First-principles data

## In2NP (P-6m2)
PBE results
mean Fermi velocity: 2.245 10⁵ m/s

## zinc-blende GaSb (F-43m)
PBE results
remark: doubtful: so small a gap may close between the k-points
calculated band gap: 0.05 eV
experiment: band gap 0.73 eV (298 K)

## Ga5InTe6, 2D sheet, -1.2% biaxial strain in its plane
LDA results
electron affinity: 3.49 eV

## AgNiSn (I4/mmm)
r2SCAN results
formation energy: 0.05 eV per atom